LaSF in P4/nmm, missing F atom by the study of a defect in DD-RSH-CAM (in r²SCAN's lattice) -> anion-vacancy donor transition level below EC calculated with DD-RSH-CAM 0.11 eV, deepest defect level from the nearest band edge (DD-RSH-CAM) 0.11 eV
LuOF in R-3m, missing O atom by the study of a defect in DD-RSH-CAM (with r²SCAN's lattice and size correction) -> anion-vacancy donor transition level below EC calculated with DD-RSH-CAM 2.74 eV, defect acceptor ionization energy EA − EV from DD-RSH-CAM 7.51 eV, deepest defect level from the nearest band edge (DD-RSH-CAM) 2.80 eV
Ra7H12Cl2 in P-6, H vacancy by the study of a defect in DD-RSH-CAM (with r²SCAN's lattice and size correction) -> anion-vacancy donor transition level below EC calculated with DD-RSH-CAM 1.87 eV, defect acceptor ionization energy EA − EV from DD-RSH-CAM 4.65 eV, deepest defect level from the nearest band edge (DD-RSH-CAM) 1.87 eV
ZnAl2SiN4 in Pmn21, missing N atom by the study of a defect in DD-RSH-CAM (with r²SCAN's lattice and size correction) -> anion-vacancy donor transition level below EC calculated with DD-RSH-CAM 1.41 eV, defect acceptor ionization energy EA − EV from DD-RSH-CAM 4.98 eV, deepest defect level from the nearest band edge (DD-RSH-CAM) 1.54 eV
MgZnO2 in Pmc21, O vacancy by the study of a defect in DD-RSH-CAM (with r²SCAN's lattice and size correction) -> anion-vacancy donor transition level below EC calculated with DD-RSH-CAM 2.00 eV
LaSCl in P21/c, missing S atom by the study of a defect in DD-RSH-CAM (with r²SCAN+rVV10's lattice and size correction) -> anion-vacancy donor transition level below EC calculated with DD-RSH-CAM 1.16 eV, deepest defect level from the nearest band edge (DD-RSH-CAM) 1.86 eV
Be3SiPS2Cl3 in I212121, missing Cl atom by the study of a defect in DD-RSH-CAM (with r²SCAN+rVV10's lattice and size correction) -> anion-vacancy donor transition level below EC calculated with DD-RSH-CAM 1.29 eV, defect acceptor ionization energy EA − EV from DD-RSH-CAM 4.27 eV, deepest defect level from the nearest band edge (DD-RSH-CAM) 1.29 eV
ZnBeS2 in Pna21, missing S atom by the study of a defect in DD-RSH-CAM (with r²SCAN's lattice and size correction) -> anion-vacancy donor transition level below EC calculated with DD-RSH-CAM 3.09 eV, defect acceptor ionization energy EA − EV from DD-RSH-CAM 4.29 eV, deepest defect level from the nearest band edge (DD-RSH-CAM) 2.20 eV
Be7H12F2 in P32, missing H atom by the study of a defect in DD-RSH-CAM (with r²SCAN's lattice and size correction) -> anion-vacancy donor transition level below EC calculated with DD-RSH-CAM 3.58 eV, defect acceptor ionization energy EA − EV from DD-RSH-CAM 6.42 eV, deepest defect level from the nearest band edge (DD-RSH-CAM) 3.58 eV